First-principles data

| Formula | Symmetry | Method | Remark | Energy of mixing from NbN and NbC in the P-6m2 structure [meV/atom] |
|---|---|---|---|---|
| orthorhombic Nb2CN | Imm2 | LAK | doubtful: it includes the strain energy of another functional's geometry | -24.78 |